ordered Ga₁.₅Al₀.₅O₃ in R3̄
functional: WC
remark: doubtful: it includes the strain energy of another functional's geometry
formation enthalpy: -2.16 eV per atom

InTiSeS in R3m
functional: r2SCAN meta-GGA
calculated band gap: 0.00 eV

BaCuAlSi2 in I-4m2
functional: GGA-PBEsol
density of electronic states g(E) within roughly 0.2 eV on either side of the Fermi level: 0.230 states/eV per atom
modulus of rigidity (Hill average): 36.24 GPa
polycrystalline Young's modulus (Hill): 94.29 GPa
elastic constant C11: 138.2 GPa
elastic constant C12: 39.23 GPa
elastic constant C13: 56.59 GPa

AlLuB₂O₆ in R3̄
functional: MACE-MPA-0 (machine-learned potential)
remark: without LO-TO splitting
highest-frequency Γ mode without LO–TO splitting: 1204 1/cm